O at the Σ5 (310)[001] symmetric tilt grain boundary in fcc Ir (interstitial, 1.07 solute atoms per nm²) was studied in r2SCAN meta-GGA, where its shortest O-Ir distance equals 2.03 Å, its Bader charge of the O solute equals -0.91 e and its expansion normal to the boundary, relative to the clean one equals 0.05 Å.